Within HSE06, a Cl substitutional on O (ClO) in Pb6B10O21 in P-1, no. 2 (site 2i at 0.45 0.78 0.47) (remark: further charges may be stable) is found to have a (0/+1) donor level above the valence band of 3.54 eV, a (0/+1) donor level below the conduction band of 0.82 eV, a (-1/0) acceptor level above the valence band of 3.70 eV and a (-1/0) acceptor level below the conduction band of 0.66 eV. Within HSE06, a N substitutional on S (NS) in copper aluminum disulfide (CuAlS2) in P-4m2, no. 115 (remark: further charges may be stable) is found to have a (-1/0) acceptor level above the valence band of 0.69 eV and a (-1/0) acceptor level below the conduction band of 2.07 eV. Within r2SCAN with HSE06 band edges, a F substitutional on S (FS) in Ag4HgGe2S7 in Cc, no. 9 (site 4a at 0.39 0.19 0.61) is found to have a (-1/+1) transition level above the valence band of 1.46 eV and a (-1/+1) transition level below the conduction band of 0.17 eV. An O substitutional on As (OAs) in Ba3Si2As4 in C2/c, no. 15 (site 8f at 0.24 0.43 0.25) was studied in r2SCAN+rVV10 with HSE06 band edges, where its (0/+1) donor level above the valence band equals 1.31 eV and its (0/+1) donor level below the conduction band equals 0.02 eV. A Li substitutional on Hg (LiHg) in Hg2ZnTe3 in Cc, no. 9 (site 4a at 0 0.08 0) was studied in HSE06, where its (-1/0) acceptor level above the valence band equals 0.01 eV and its (-1/0) acceptor level below the conduction band equals 0.65 eV. Within HSE06, a missing B atom (VB) in BiB2O4F in P3_2, no. 145 (site 3a at 0.02 0.4 0.45) is found to have a (+1/+2) double donor level above the valence band of 1.24 eV, a (+1/+2) double donor level below the conduction band of 4.71 eV, a (-1/+1) transition level above the valence band of 1.93 eV, a (-1/+1) transition level below the conduction band of 4.02 eV, a (-3/-1) transition level above the valence band of 2.20 eV and a (-3/-1) transition level below the conduction band of 3.76 eV. Ni on Al's site in AgHg2AlS4 in I-42m was studied in r2SCAN with HSE06 band edges (remark: further charges may be stable), where its (0/+3) transition level above the valence band equals 0.05 eV, its (0/+3) transition level below the conduction band equals 1.51 eV, its (-1/0) acceptor level above the valence band equals 1.01 eV and its (-1/0) acceptor level below the conduction band equals 0.56 eV. An As substitutional on Ge (AsGe) in GeTa2O6 in Cc, no. 9 was studied in r2SCAN with HSE06 band edges, where its (0/+1) donor level above the valence band equals 2.92 eV, its (0/+1) donor level below the conduction band equals 0.38 eV, its (-1/0) acceptor level above the valence band equals 2.98 eV and its (-1/0) acceptor level below the conduction band equals 0.32 eV.